With DFT (PBEsol), we obtain for AlBiFe2O6 (R3, No. 146) an energy of formation of -1.64 eV per atom.
Calculations on a sheet of SnSe2 (tin diselenide) with PET-OMat-S+D3(BJ) (machine-learned potential) yield an energy of formation of -0.29 eV per atom.
With DFT (PBEsol), we obtain for CrF7K3 (P4/mbm, No. 127) (magnetic ordering: ferromagnetic) (remark: doubtful: it includes the strain energy of another functional's geometry) an energy of formation of -2.71 eV per atom.
With rSCAN, we obtain for LiNbO3-type magnesium metasilicate an energy of formation of -2.92 eV per atom. Experimentally, MgSiO3 (enstatite, Pbca) has a formation enthalpy of -1548.9 kJ/mol, or -3.2107 eV/atom (298 K).
With DFT (PBEsol), we obtain for As4GeMgSi2 (I-4, No. 82) an energy of formation of -0.03 eV per atom.
With r²SCAN+rVV10, we obtain for PtSe4Zr (P-3m1, No. 164) an energy of formation of -1.01 eV per atom.
With vdW-DF2, we obtain for ZnSiO3 (zinc metasilicate) (Imm2, No. 44) (Imm2 before geometry optimization) (remark: doubtful: it includes the strain energy of another functional's geometry) an energy of formation of -2.11 eV per atom. Experimentally, ZnSiO3 (phase not stated) has a formation enthalpy of -294.6 kcal/mol (298 K).
Calculations on MoTe8V2W (P-6m2, No. 187) with r2SCAN meta-GGA (remark: doubtful: it includes the strain energy of another functional's geometry) yield an energy of formation of -0.31 eV per atom.
Calculations on GeNiPd (P63/mmc, No. 194) with PET-OMat-S (machine-learned potential) yield an energy of formation of -0.23 eV per atom.
With r2SCAN meta-GGA, we obtain for NbP (niobium phosphide) (P63/mmc, No. 194) an energy of formation of -0.69 eV per atom.
Calculations on Mg2O5Sn3 (I-4m2, No. 119) with SCAN (remark: doubtful: it includes the strain energy of another functional's geometry) yield an energy of formation of -1.75 eV per atom.
With r2SCAN meta-GGA, we obtain for AlGaO6Sc2 (P-6m2, No. 187) an energy of formation of -3.30 eV per atom.
Calculations on BaCaO6Sn2 (I-42m, No. 121) with DFT (PBEsol) yield an energy of formation of -2.29 eV per atom.
With DFT (PBEsol), we obtain for Cu3Au-type Ni3Pt an energy of formation of -0.07 eV per atom.
With r2SCAN meta-GGA, we obtain for Co3PtSi4 (R3) an energy of formation of -0.41 eV per atom.
Calculations on AuNa5Sb2 (R-3m, No. 166) with DFT (PBE) yield an energy of formation of -0.45 eV per atom.
Calculations on HfSn3S8 (P-4m2) with PET-MAD-S 1.6 (machine-learned potential) (remark: doubtful: it includes the strain energy of another functional's geometry) yield an energy of formation of -0.60 eV per atom.
With PBEsol+D3(BJ), we obtain for AlB3Ga2N6 (Amm2, No. 38) (remark: doubtful: it includes the strain energy of another functional's geometry) an energy of formation of -0.49 eV per atom.
Calculations on C5Ta8 (R-3m, No. 166) with SevenNet-0 (machine-learned potential) yield an energy of formation of -0.64 eV per atom.
Calculations on CsPbI2Br perovskite (P4/mmm) with revPBE+D3(BJ) yield an energy of formation of -1.41 eV per atom.
Calculations on C2NiY (Amm2, No. 38) with PET-OMat-S (machine-learned potential) yield an energy of formation of -0.39 eV per atom.
With LAK, we obtain for Ga2Sb2SeSTe4 (Imm2) (remark: doubtful: it includes the strain energy of another functional's geometry) an energy of formation of 0.04 eV per atom.
With DFT-LDA, we obtain for Na9Si4 (Cmcm, No. 63) (remark: doubtful: it includes the strain energy of another functional's geometry) an energy of formation of 0.08 eV per atom.
With DFT-LDA, we obtain for Co3Cu2Ru (Pmmm, No. 47) (remark: doubtful: it includes the strain energy of another functional's geometry) an energy of formation of 0.24 eV per atom.